Crystal & Symmetry & Theory & MAE per unit volume K in r2SCAN with self-consistent spin-orbit coupling [MJ/m³] & Magnetocrystalline anisotropy energy (MAE) per magnetic atom from self-consistent r²SCAN calculations [meV] \\
\hline
perovskite RbMnF3 & Pm-3m & the calculation of magnetocrystalline anisotropy (cubic symmetry alone, to second order) & 0.00 & 0.000 \\
Cl$_6$LiMnW & P312 & r²SCAN with spin-orbit coupling, self-consistent & 1.26 & 0.800 \\
LiOsO3 & R32 & r²SCAN with spin-orbit coupling, self-consistent & -18.34 & -6.057 \\
Pt2MnAl & P4/mmm & r²SCAN with spin-orbit coupling, self-consistent & -2.24 & -0.813 \\